When the ligand transfer F* + TiCl4 → Cl* + TiFCl3, which hands Cl to a top Al atom (originally bonded to 3 O and 3 F; already with 2 Cl in place of as many F) on F-terminated α-Al2O3(0001) (15.3 F/nm²) (in-plane supercell area: 1.37 nm2) is calculated with r²SCAN+rVV10 (remark: a surface atom is also pulled from its site; the product has a lower form), the length of the newly formed Cl-Al bond in the product is 2.06 angstrom.